With optB88-vdW//rev-vdW-DF2, we obtain for CH2CHC adsorbed on Rh(100) (remark: the same calculation in rev-vdW-DF2 missed its lab check) a formation energy (against CH4(g) and H2(g)) of 2.39 eV.
Calculations on molecular N$_{2}$ trapped interstitially in an amorphous In/Ga/Zn oxide, In:Ga:Zn = 2:2:1 (void-adjacent site where it sits as molecular N$_{2}$ in charge state 0, neither N bonded to a metal, E$_{F}$ at the CBM, relative to N$_{2}$ gas) with r2SCAN (remark: a learned potential made the glass; not checked against measurements; without dispersion; one site in one model; includes a lasting rearrangement of the glass) yield a formation energy (charge 0) of 0.97 eV.
Calculations on F on O's site in amorphous InGaZnO4 (cooled at 270 K/ps) (at an O site originally bonded to Ga at 1.90 Å, Ga at 2.04 Å, In at 2.12 Å, In at 2.30 Å, Fermi level at the conduction band minimum, against ½F2 and ½O2) with DD-PBE0 (remark: a learned potential made the glass; not checked against measurements; one site in one model; includes a lasting rearrangement of the glass) yield a formation energy (charge +1) of -0.56 eV.
With r2SCAN, we obtain for near-interfacial O_i defect in an a-ZrO$_{2}$/a-SiO$_{2}$ stack (0.6 Å from interface 1 in a-ZrO$_{2}$, bonded to 2 O for q = +2 and to 2 Si + 1 Zr for q = -2, E$_{F}$ at the VBM of a-ZrO$_{2}$, relative to O$_{2}$ molecules) (remark: one site in one model; includes a wider rearrangement of the stack; the defect moves or rebonds away from this site; not converged with the cell's size; an unsure charge correction; its depth differs with its charge; not checked against measurements) a formation energy (charge -2) of 2.09 eV.
Calculations on Al(N(CH$_{3}$)$_{3}$) adsorbed at the Al/Ru-terminated (110) face of RuAl with rev-vdW-DF2 (remark: this method missed its lab check) yield a formation energy (against Al(s), CH4(g), NH3(g) and H2(g)) of 0.49 eV.
Calculations on a SiHCl$_{2}$ adsorbate on Si-terminated NiSi$_{2}$(111) bearing 15.6 Ni atoms nm⁻² (A = 1.15 nm²) with optB88-vdW//rev-vdW-DF2 (remark: the same calculation in rev-vdW-DF2 missed its lab check on clean surfaces) yield a formation energy (against HCl(g), SiH4(g) and H2(g)) of -3.13 eV and a change in adsorption energy from the clean surface (positive if weaker) of -0.59 eV.
With r²SCAN+rVV10//rev-vdW-DF2, we obtain for CHOH on Mo(321) in the presence of preadsorbed acac (1.8 ligands/nm²) (1.67 nm² cell, acac: acetylacetonate) (remark: the same calculation in rev-vdW-DF2 missed its lab check on clean surfaces; the layer has a lower arrangement that the search missed) a formation energy (against CH4(g), H2O(g) and H2(g)) of 1.02 eV.
With optB88-vdW//rev-vdW-DF2, we obtain for CH$_{2}$* on CH$_{2}$CHCH$_{2}$-precovered Ru(0001), 2.9 CH$_{2}$CHCH$_{2}$ nm⁻² (A = 1.02 nm²) (remark: the same calculation in rev-vdW-DF2 missed its lab check on clean surfaces) a formation energy (against CH4(g) and H2(g)) of 0.62 eV and a change in adsorption energy from the clean surface (positive if weaker) of 0.12 eV.
Calculations on cyclo[CCH2CH2CHCHCHCH2CH] adsorbed on Ir(100) with r²SCAN+rVV10//rev-vdW-DF2 (remark: the same calculation in rev-vdW-DF2 missed its lab check) yield a formation energy (against CH4(g) and H2(g)) of 6.40 eV.
With DD-PBE0, we obtain for molecular O$_{2}$ trapped interstitially in an amorphous In/Ga/Zn oxide, In:Ga:Zn = 2:1:3 (at a site beside a void where it rests at charge 0 as a triplet O2 molecule, with O bonded to Zn at 2.36 Å, Zn at 2.43 Å, and O bonded to Zn at 2.20 Å, Fermi level at the conduction band minimum, against O2 gas) (remark: a learned potential made the glass; not checked against measurements, and a related check on crystals missed; without dispersion; one site in one model; includes a lasting rearrangement of the glass) a formation energy (charge -2) of -0.34 eV.
With optB88-vdW//rev-vdW-DF2, we obtain for OH adsorption on the Ru/Si-terminated CsCl-type RuSi(110) surface bearing 10.3 O per nm² (A = 0.97 nm²) (remark: the same calculation in rev-vdW-DF2 missed its lab check on clean surfaces; the surface itself rearranges; the layer rearranges into a lower form than its reference; may include a further rebuilding of the surface) a formation energy (against H2O(g) and H2(g)) of -1.00 eV and a change in adsorption energy from the clean surface (positive if weaker) of -0.41 eV.
With r2SCAN, we obtain for Al on Hf's site near the interface of amorphous HfO2 on amorphous Al2O3 (2.2 Å into the amorphous HfO2 from interface 2, at a site bonded to 6 O, Fermi level at the VBM of amorphous HfO2, against fcc Al and hcp Hf) (remark: one site in one model; not converged with the cell's size; not checked against measurements) a formation energy (charge +1) of 3.44 eV, a formation energy (charge 0) of 4.17 eV and a formation energy (charge -1) of 4.82 eV.
With HSE06, we obtain for oxygen vacancy in amorphous In–Sn–Zn–O (In:Sn:Zn = 3:1:2) (averaged across sites, E$_{F}$ at the CBM, relative to half the O$_{2}$ energy) (remark: a learned potential made the glass; not checked against measurements; some of its traps are shallow in r2SCAN, and may ionise in a larger cell; at some sites another trap is over 1 eV lower) a formation energy (charge 0) of 3.15 eV.
With r2SCAN, we obtain for interstitial H near the interface of amorphous La2O3 on amorphous SiO2 (1.6 Å into the amorphous La2O3 from interface 1, bonded to 1 La + 1 O at charge +1, bonded to 3 La at charge -1, Fermi level at the VBM of amorphous La2O3, against H2 molecules) (remark: one site in one model; not converged with the cell's size; its depth differs with its charge; not checked against measurements) a formation energy (charge -1) of 2.93 eV.
With HISS, we obtain for interstitial H in the near-interface region of the SiO$_{2}$/GaN(1-100) system (1.9 Å into the amorphous SiO2 from interface 2, bonded to 1 O at charge +1, bonded to 1 Si at charge -1, Fermi level at the VBM of GaN, against H2 molecules) (remark: one site in one model; its depth differs with its charge; not checked against measurements) a formation energy (charge -1) of 4.18 eV.
Calculations on SiH$_{3}$SiH$_{2}$ adsorbed at Co/Si-terminated CoSi(100) with 1.3 nm⁻² of pre-adsorbed iPr-amd (1.56 nm² cell, iPr-amd: N,N'-diisopropylacetamidinate) with RPBE//rev-vdW-DF2 (remark: the same calculation in rev-vdW-DF2 missed its lab check on clean surfaces) yield a formation energy (against SiH4(g) and H2(g)) of -1.13 eV.
Calculations on SiH$_{3}$SiH$_{2}$ on Si-terminated C54 TiSi$_{2}$(111) with preadsorbed C$_{6}$H$_{6}$ (1.7 nm⁻²) (A = 1.82 nm²) with rev-vdW-DF2 (remark: this method missed its lab check on clean surfaces) yield a formation energy (against SiH4(g) and H2(g)) of -0.60 eV.
Calculations on F on O's site in amorphous Ga-Zn oxide (Ga:Zn = 5:1) (at an O site originally bonded to Ga at 1.82 Å, Ga at 1.84 Å, Ga at 1.95 Å, Fermi level at the conduction band minimum, against ½F2 and ½O2) with r2SCAN (remark: a learned potential made the glass; not checked against measurements; one site in one model; may include the glass's own relaxation; includes a lasting rearrangement of the glass) yield a formation energy (charge +1) of -0.60 eV.
With rev-vdW-DF2, we obtain for CH$_{3}$C(C)NC_ad on the CoAl(110) facet terminated by both Al and Co and already bearing I adatoms at an areal density of 2.2 nm⁻² (A = 0.91 nm²) (remark: this method missed its lab check on clean surfaces) a formation energy (against CH4(g), NH3(g) and H2(g)) of 4.50 eV.
Calculations on SiBrI$_{2}$/HfSi(210) (Si termination, lattice parameters b < c < a) with r²SCAN+rVV10//rev-vdW-DF2 (remark: the same calculation in rev-vdW-DF2 missed its lab check; some starts fell apart, so it may be short-lived) yield a formation energy (against HBr(g), SiH4(g), HI(g) and H2(g)) of -4.66 eV.
With HSE06, we obtain for an interstitial H atom near the interface of a HfSiO$_{4}$ layer on Si(001) (4.1 Å into the amorphous HfSiO4 from interface 2, the lower (001) face of Si against HfSiO4, bonded to 1 O at charge +1, bonded to 1 Hf + 1 Si at charge -1, Fermi level at the VBM of Si, against H2 molecules) (remark: one site in one model; not checked against measurements) a formation energy (charge -1) of 1.64 eV.
With HISS, we obtain for C_i near the Al$_{2}$O$_{3}$/4H-SiC(0001) interface (4.0 Å into the amorphous Al2O3 from interface 2, the C face, (000-1), of 4H-SiC against Al2O3, bonded to 1 Al + 2 O at charge +2, bonded to 5 Al at charge -4, Fermi level at the VBM of 4H-SiC, against graphite) (remark: one site in one model; includes a wider rearrangement of the stack; not checked against measurements) a formation energy (charge 0) of 3.16 eV.
With r2SCAN, we obtain for an O vacancy near the interface of amorphous La2O3 on amorphous HfO2 (3.2 Å into the amorphous HfO2 from interface 2, at a site bonded to 3 Hf, Fermi level at the VBM of amorphous La2O3, against O2 molecules) (remark: one site in one model; not converged with the cell's size; a lower structure may be missing; not checked against measurements) a formation energy (charge +2) of 0.96 eV.
With HSE06, we obtain for H interstitial near the interfaces of Hf$_{0.5}$Zr$_{0.5}$O$_{2}$ on SiO$_{2}$ on Si(001) (6.5 Å into the Si from interface 1, the upper (001) face of Si against SiO2, bonded to 2 Si at charge +1, bonded to 1 Si at charge -1, Fermi level at the VBM of Si, against H2 molecules) (remark: one site in one model; its depth differs with its charge; not checked against measurements) a formation energy (charge -1) of 2.41 eV.
With HISS, we obtain for H_O in a-InSiO (In:Si = 5:1) (site-averaged, E$_{F}$ at the CBM, relative to ½O$_{2}$ and ½H$_{2}$) (remark: a learned potential made the glass; not checked against measurements; some of its traps are shallow in r2SCAN, and may ionise in a larger cell; at some sites another trap is over 1 eV lower) a formation energy (charge -1) of 4.96 eV.
With HSE06, we obtain for Sc on Hf's site near the interface of monoclinic HfO2(001) on amorphous SiO2 (1.1 Å into the monoclinic HfO2 from interface 2, at a site bonded to 7 O, Fermi level at the VBM of monoclinic HfO2, against hcp Sc and hcp Hf) (remark: one site in one model; a hybrid's energy for a metal is a doubtful reference; not checked against measurements) a formation energy (charge +1) of 1.43 eV, a formation energy (charge 0) of 2.71 eV and a formation energy (charge -1) of 3.98 eV.
Calculations on Si on Hf's site near the interface of amorphous HfO2 on amorphous InGaZn4O7 (5.4 Å into the amorphous HfO2 from interface 1, at a site bonded to 7 O, Fermi level at the VBM of amorphous InGaZn4O7, against Si and hcp Hf) with HSE06 (remark: one site in one model; not converged with the cell's size; a hybrid's energy for a metal is a doubtful reference; not checked against measurements) yield a formation energy (charge 0) of 2.99 eV.
Calculations on TaH(NH3)Cp2 adsorbed on N-terminated ε-TaN(10-11) with r²SCAN+rVV10//rev-vdW-DF2 (remark: the same calculation in rev-vdW-DF2 missed its lab check; an adsorbate's ring lies on the surface, and has nearly left its metal) yield a formation energy (against Ta(s), CH4(g), NH3(g) and H2(g)) of 8.07 eV.
With optB88-vdW//rev-vdW-DF2, we obtain for cyclo[CH2CHCHCHCHCHCHCH] adsorbed on Al/Cu-terminated η2-CuAl(001) (axes b < c < a) (remark: the same calculation in rev-vdW-DF2 missed its lab check) a formation energy (against CH4(g) and H2(g)) of 7.76 eV.
With optB88-vdW//rev-vdW-DF2, we obtain for SiH$_{2}$Cl on silicon-terminated CoSi$_{2}$(111) with a pre-existing 1,4-diisopropyl-1,4-diazabutadiene (iPr-DAD) coverage of 0.7 per nm² (1.49 nm² cell, iPr-dad: 1,4-diisopropyl-1,4-diazabutadiene) (remark: the same calculation in rev-vdW-DF2 missed its lab check on clean surfaces) a formation energy (against SiH4(g), HCl(g) and H2(g)) of -1.90 eV.
With HSE06, we obtain for Ga-vacancy defect near the interface of a pseudomorphically strained Al$_{0.5}$Ga$_{0.5}$N epilayer on GaN(0001) (1.0 Å into GaN from interface 1, Ga-face (0001) GaN against Al$_{0.5}$Ga$_{0.5}$N, site bonded to 4 N, E$_{F}$ at the GaN VBM, μ_Ga from α-Ga) (remark: one site in one model; the defect moves or rebonds away from this site; a hybrid's energy for a metal is a doubtful reference; not checked against measurements) a formation energy (charge +2) of 6.29 eV.
With rev-vdW-DF2, we obtain for SiH3SiHSiH3 adsorbed on Ni/Si-terminated NiSi(111) precovered with 1.9 acac per nm² (1.54 nm² cell, acac: acetylacetonate) (remark: this method missed its lab check on clean surfaces) a formation energy (against SiH4(g) and H2(g)) of -0.96 eV.